Simulation summary

| Formula | Space group | System | Theory | Workfunction [eV] |
|---|---|---|---|---|
| (110)-oriented Ti2Rh surface | #139 | 6.4 Å thick film | HISS | 4.3 |
| (010)-oriented Y3Cu4Zn2 surface | #12 | 4.3 Å thick film | LDA | 3.0 |